Formula, Space group, System, Method, Remark, Density of states within about 0.4 eV of the Fermi energy [states/eV per atom]
LiSr2Ge3, "Pnnm, No. 58", -, PBE, -, 0.234
anti-CdI2-type Ag2F, -, -, PBE, -, 0.129
TiMoSe4, "P-6m2, No. 187", "Al_Mo, 1 in 4", GFN1-xTB (tight binding), doubtful: it relaxed to a cell whose proportions differ from the given one's by over 8%, 0.941
Be4CuZn, "F-43m, No. 216", "Pt_Cu, 25% Pt", PBEsol, -, 0.134